{"formula": "zinc-blende GaAs", "sg": "F-43m", "case": "vacancy of As, charge +2, spin 1/2, about C3v symmetry", "xc": "PBEsol on HSE06 geometries", "remark": "this charge is never the stable one", "integrated spin density summed over all As sites [electrons]": 0.24, "integrated spin density summed over all Ga sites [electrons]": 0.76}
{"formula": "4H-carborundum", "sg": "No. 186", "case": "vacancy–arsenic complex (V_C–As_Si), 4H polytype, charge +2, spin 1/2, on the hexagonal site of C and the hexagonal site of Si, about C3v symmetry", "xc": "DD-PBE0 on HSE06 geometries", "integrated spin density summed over all As sites [electrons]": 0.22, "integrated spin density summed over all C sites [electrons]": 0.32, "integrated spin density summed over all Si sites [electrons]": 0.46}
{"formula": "α-quartz silicon(IV) oxide", "sg": "No. 154", "case": "arsenic substitutional on silicon (As_Si), charge 0, spin 1/2, about C2 symmetry", "xc": "HSE", "remark": "this charge is never the stable one", "integrated spin density summed over all As sites [electrons]": 0.40, "integrated spin density summed over all O sites [electrons]": 0.59, "integrated spin density summed over all Si sites [electrons]": 0.01}
{"formula": "monoclinic zirconium(IV) oxide", "case": "arsenic substitutional on oxygen (As_O), charge 0, spin 1/2, on the O site with 3 Zr at a mean 2.09 Å, about C1 symmetry", "xc": "DD-PBE0 on HSE06 geometries", "remark": "this charge is never the stable one", "integrated spin density summed over all As sites [electrons]": 0.56, "integrated spin density summed over all O sites [electrons]": 0.32, "integrated spin density summed over all Zr sites [electrons]": 0.13}